Computed values

[r²SCAN] Sn₂Zn₂SbP₃ (R3m, No. 160): volume = 24.7 Å³/atom
[r²SCAN+rVV10] KRbO (P6̄2m, No. 189): density = 3.77 g/cm³, energy above competing phases = 16 meV/atom, cohesive energy = 2.69 eV/atom
[HSE06] CsBF4 (P63mc): formation energy = -3.17 eV/atom; vs measured: CsBF4 (Pnma): formation enthalpy = -1887.8 kJ/mol (298 K)
[r²SCAN+rVV10] Rb2(OH)Cl (P21/m): formation energy = -1.77 eV/atom